{"formula": "amorphous Nb2O5", "case": "reaction Nb-O + H2O → Nb-OH + H-O of one molecule with one Nb-O bond, at one 1.91 Å bond picked as typical, with the attacked Nb bonded to 5 O, and the leaving O to 2 Nb at an angle of 151° to the bond, in the product", "xc": "r2SCAN+rVV10", "remark": "a learned potential made the glass; other bonds change too; the attacked bond doesn't fully break", "Bader charge on Nb at the site of attack [e]": 2.70, "net Bader charge on the departing O [e]": -1.30, "net atomic charge of the molecule's O from Bader analysis [e]": -1.26, "Bader charge of the transferred hydrogen [e]": 0.66}